AuAlS2 in I-42d / PBEsol (remark: without LO-TO splitting) / highest optical phonon frequency at Γ 439 cm⁻¹